Computed values

HSE06 run on MoGeO4 in I41md, No. 109, V_Mo^{0} center, vs. pure elements, 24 atoms/cell (remark: doubtful: it includes the strain energy of another functional's geometry) finished: formation energy E_f = 5.46 eV
HSE06 run on HfTi2Ge2 in P4/mbm, No. 127, V_Hf^{0} center, vs. pure elements, 30 atoms/cell (remark: doubtful: it includes the strain energy of another functional's geometry) finished: formation energy E_f = 3.39 eV